{"compound": "Na3In3Sn5", "space_group": "P-43m", "system": "(111) face", "method": "r²SCAN+rVV10", "surface energy σ [J/m²]": 0.58}
{"compound": "YSi5", "space_group": "R-3m", "method": "r²SCAN", "density [g/cc]": 3.08, "signed distance to the hull of all other phases (positive above) [meV/atom]": 57, "cohesive energy (E_coh) [eV per atom]": 4.84, "electronic density of states at the Fermi level N(EF) [per eV per atom]": 0.20}
{"compound": "PtTiSF6", "space_group": "C2", "method": "r²SCAN+U+rVV10", "volume per atom [Å³/atom]": 13.9}
{"compound": "Cs2BiCu3S4", "space_group": "P21/m", "method": "r²SCANh", "volume per atom [Å³/atom]": 26.6}
{"compound": "C15 ZrNi2", "method": "r²SCAN", "shear modulus μ [GPa]": 82, "Young's modulus [GPa]": 214}
{"compound": "PdZnP2", "space_group": "Pca21", "method": "r²SCAN", "shear modulus μ [GPa]": 29, "Young's modulus [GPa]": 77}
{"compound": "Sc2Be3C3", "space_group": "P63/mmc", "method": "HSE", "computed energy band gap [eV]": 0.52}
{"compound": "Zn2Ga3Ge5", "space_group": "P-3m1", "method": "GGA-PBEsol", "net magnetization [μB/atom]": 0.00}
{"compound": "CaSc2Si2", "space_group": "P21/c", "method": "r²SCAN", "density [g/cc]": 2.84, "signed distance to the hull of all other phases (positive above) [meV/atom]": 53, "cohesive energy (E_coh) [eV per atom]": 4.59, "electronic density of states at the Fermi level N(EF) [per eV per atom]": 0.64}
{"compound": "HoRuB2", "space_group": "Pnma", "method": "PBEsol+DMFT at 600 K with a fixed double counting, paramagnetic", "remark": "4f levels left out; 4f moments left out", "paramagnetic DMFT band gap [eV]": 0.0, "DMFT mass enhancement": 1.10, "Sommerfeld parameter γ per f.u. in dynamical mean-field theory (DMFT) [mJ/(mol K²)]": 6.6, "instantaneous local moment from dynamical mean-field theory [Bohr magnetons]": 1.54, "long-lived local magnetic moment (DMFT) [Bohr magnetons]": 0.20}
{"compound": "HfNbO4", "space_group": "I41md", "method": "r²SCAN", "net magnetization [μB/atom]": 0.00}
{"compound": "V3Cr2GaSn2", "space_group": "I4/m", "system": "(110) face", "method": "r²SCAN", "work function φ [eV]": 4.25}